reaction Ir(acac)(CO)2* + O* → Ir(CH3C(O)CC(CH3)O)(CO)2* + OH* on Ir(111), acac: acetylacetonate by RPBE//rev-vdW-DF2 → activation barrier from the separately adsorbed reactants 2.12 eV
SiF3-NHSiH3 (silicon nitride cluster model) + NH2O⁻ in water at the first intermediate of Si-N cleavage, 3 further explicit waters, etchant at 1 mol/L, associative path; at this point: adduct by ωB97M-V/SMD//B3LYP-D4 → Si-N Wiberg bond order (bond to the leaving group) 0.80, intrinsic atomic orbital charge on the central Si 1.95 e, intrinsic atomic orbital charge on the leaving N -1.19 e
a-Si3N4 slab terminated by NH2 (4.3 nm⁻²) and NH (4.3 nm⁻²), inhibitor layer of butyltrihydroxysilane (bound by Si(nBu)(OH)3 + NH2* → SiC4H11O3* + NH3), surface cell area 1.16 nm² by r2SCAN+rVV10 (remark: this method missed its lab check on layers' densities and losses; one patch of a glass that a learned potential made; the slab has a lower form) → reaction energy per added molecule (from 0 to 0.9 per nm²) -1.64 eV, reaction energy per added molecule (from 0.9 to 1.7 per nm²) -1.62 eV, reaction energy per added molecule (from 1.7 to 2.6 per nm²) -1.49 eV, reaction energy per added molecule (from 2.6 to 3.4 per nm²) -1.35 eV, reaction energy per added molecule (from 3.4 to 4.3 per nm²) -0.95 eV
surface step NiCl2* + H* ⟶ NiCl* + HCl* on NiSi2(111) terminated by Si by r2SCAN+rVV10//rev-vdW-DF2 (remark: the same calculation in rev-vdW-DF2 missed its lab check) → activation barrier from the separately adsorbed reactants 1.79 eV
amorphous indium gallium zinc oxide with an atomic ratio of In:Ga:Zn = 1:1:2, Zn atom (bonded to 5 O; 2.76 Å from the defect) at interstitial H (charge -1; as a hydroxyl; nearest metals In at 2.5 Å, In at 2.6 Å, Zn at 2.6 Å, Zn at 2.8 Å and In at 2.9 Å) by DFT-r2SCAN (remark: such values missed their lab check; a learned potential made the glass; metals trap two of the electrons, and in HSE06 such forms are almost never as stable as charge +1) → quadrupole coupling C_Q of ⁶⁷Zn 20.2 MHz, field-gradient asymmetry η 0.42
Sb-doped polar orthorhombic ZrO2 (Pca2₁) with Sb on 12.5% of cation sites and charge-compensating vacancies on 3.12% of O sites, stress-free, one Zr28Sb4O62 SQS, homogeneous ferroelectric reversal, oxygen shifting across the cation planes via the Pbcm phase by DFT (LDA) (remark: not checked against measurements) → switching barrier 148.4 meV per formula unit, energy of the reversed state relative to the start, with the dopants left in place 24.4 meV per formula unit, spontaneous polarization (half the charge switched along c) 74.1 μC/cm²
amorphous GaZnO_x (Ga/Zn = 1/1), O atom (bonded to 2 Ga and 1 Zn; 3.89 Å from the defect) at interstitial H (charge -1; as a hydroxyl; nearest metals Ga at 2.5 Å, Ga at 2.5 Å, Zn at 2.5 Å, Zn at 2.6 Å and Zn at 2.8 Å) by HSE06 on r2SCAN geometries (remark: such values missed their lab check; a learned potential made the glass; metals trap two of the electrons, and in HSE06 such forms are almost never as stable as charge +1; the sign means little, as η is near 1) → quadrupole coupling C_Q of ¹⁷O 5.19 MHz
amorphous In-Ga-Zn oxide (In:Ga:Zn = 1:3:6), O atom (neighbours Zn at 1.94 Å (which has 4 O), Zn at 1.95 Å (5 O), Zn at 1.97 Å (4 O), In at 2.08 Å (6 O)), defect-free, quenched sample 2 by r2SCAN ΔSCF (remark: not checked against measurements; a learned potential made the glass) → core-level O 1s binding-energy shift (relative to its element's mean in the defect-free film) -0.40 eV